Calculations on MgCd4O5 (space group C2/m) with DD-r²SCANH with spin-orbit coupling yield an excess of the least direct gap over the band gap by DD-r2SCANH of 0.31 eV. Calculations on Ag2CdSiS4 (space group Pc) with the study of doping limits (r²SCAN, against HSE06's band edges) yield a p-type doping limit above the valence-band top of 0.45 eV, a n-type doping limit below the conduction-band bottom of 0.90 eV and a lower doping limit of 0.45 eV. With r²SCAN, we obtain for a (112) slab of orthorhombic HfCoP (space group Pnma) (NSP calculation) a work function of 4.1 eV. With r²SCAN, we obtain for orthorhombic Pd₂Cu₃Hg₂ (space group Cmcm) a formation energy of -0.1 eV/atom. With r²SCAN+rVV10, we obtain for tetragonal ordered Mg₀.₂Hg₀.₈Te (space group I-4m2) a shear modulus of 13 GPa and a Young's modulus of 36 GPa. With r²SCAN+rVV10, we obtain for orthorhombic Zr₇Te₆ (space group Immm) a volume of 24 Å³/atom. With HSE06, we obtain for triclinic Ag₄SnGe₃P₄H₁₂I₈Br₄ (space group P1) a complexity factor of the holes in HSE06 of 2.9, a hole mass in HSE06, in the lightest direction of 0.17 mₑ, a hole mass in HSE06, in the heaviest direction of 35.16 mₑ, a least vertical distance from the holes' band to the next, near its edge, in HSE06 of 0.23 eV, an assured complexity factor of the holes in HSE06 of 2.9 and an assured density-of-states mass of the holes in HSE06 of 0.78 mₑ. Calculations on rhombohedral ZnSnBiSb (space group R3m) with r²SCAN+rVV10 yield a volume of 32 Å³/atom. With r²SCAN, we obtain for monoclinic Cd₂Al₂O₅ (space group Cc) a calculated band gap of 1.9 eV. With r²SCAN, we obtain for CuBe2AlS4 (space group Pmn21) an electrons' distance to the next band at their edge of 0.10 eV, a holes' least distance to the next band, among the states near their edge of 0.05 eV, a hole mass in the lightest direction of 0.73 mₑ, a hole mass in the heaviest direction of 9.89 mₑ, a distance from the holes' edge to the other spin's of 0.00 eV and a holes' distance to the next band at their edge of 0.10 eV. With r²SCAN, we obtain for orthorhombic TiAgAu (space group Pnma) a net magnetic moment of 0.0 μB/atom. With r²SCAN+rVV10, we obtain for rhombohedral Sr₂La₂SiTe₂Se (space group R-3m) a volume of 33 Å³/atom.